DFT results

## (110)-oriented Mg2ZrRh surface (P4mm), 4.6 Å film
r2SCAN results
surface formation energy: 1.20 J/m^2

## (110)-oriented Nb2RuTe4 surface (C2/m), 3.5 Å film
SevenNet-l3i5 (machine-learned potential) results
remark: doubtful
surface formation energy: 0.66 J/m^2

## Sc6ZnAl5 (Cmmm)
MACE-MPA-0 (machine-learned potential) results
ΔH_f: -0.44 eV atom⁻¹

## Sn3Ge7 (I-4m2), neutral vacant Sn site (next to 4 Sn), 30-atom cell
BEEF-vdW results
DOS near E_F (about ±0.4 eV): 0.150 states/eV per atom

## Zr2Ni7 (C2/m), (001) surface, 17.9 Å film
r2SCAN results
work function φ: 4.87 eV

## (010)-oriented FrSeO2F surface (P21/m), 16.5 Å film
HSE06 results
computed electronic band gap: 5.12 eV

## kononovite (NaMgSO4F), neutral vacant O site (site 1 of 2), 32-atom cell, from the pure elements
SevenNet-0 (machine-learned potential) results
energy of formation: 2.84 eV

## Ni6BSi2 (P31m), neutral vacant Si site, 27-atom cell
PBEsol results
DOS near E_F (about ±0.4 eV): 0.686 states/eV per atom

## MnFePt2Ni7 (Cm)
LDA results
computed electronic band gap: 0.00 eV

## Sr2IrCuO6 (I4/m)
PBEsol results
remark: not the ground state; without LO-TO splitting
maximum zone-center phonon frequency (no LO-TO splitting): 658 cm-1

## (010)-oriented NiCu5 surface (Amm2), 3.8 Å film
r2SCAN results
work function φ: 4.51 eV

## BaAgSF (P4/nmm), (100) surface, 12.6 Å film
AM05 results
valence band maximum below the vacuum level: 3.81 eV